a free-standing (111) film of 3 cation layers cut from polar orthorhombic (Pca21) HfO2, polar axis c, with 4 × (O replaced by 2 F) on each face per 45 Å² cell by r2SCAN+rVV10 (remark: not checked against measurements; it may have no barrier to the lower form; only metastable) -> effective coordination number CN_eff for cation plane 1, starting from the surface with positive polarization charge 6.4, effective coordination number CN_eff for cation plane 2, starting from the surface with positive polarization charge 6.5, effective coordination number CN_eff for cation plane 3, starting from the surface with positive polarization charge 6.5
polar o-phase (Pca21) Hf0.5Zr0.5O2 (001) film with 4 layers of metal ions and vacuum on both sides, polar c axis, layer-by-layer Hf/Zr ordering, 2 adsorbed H2O per face per 26 Å² surface unit cell by r2SCAN+rVV10 (remark: not checked against measurements; it may have no barrier to the lower form; only metastable) -> effective coordination number CN_eff for cation plane 1, starting from the surface with positive polarization charge 6.7, effective coordination number CN_eff for cation plane 2, starting from the surface with positive polarization charge 6.4, effective coordination number CN_eff for cation plane 3, starting from the surface with positive polarization charge 6.4, effective coordination number CN_eff for cation plane 4, starting from the surface with positive polarization charge 6.7
a free-standing (101) film of 3 cation layers cut from rutile (P42/mnm) SnO2, bare by r2SCAN+rVV10 (remark: not checked against measurements) -> layer-resolved ECoN averaged over both slab faces, cation layer 1 from the surface 4.8, layer-resolved ECoN averaged over both slab faces, cation layer 2 from the surface 5.9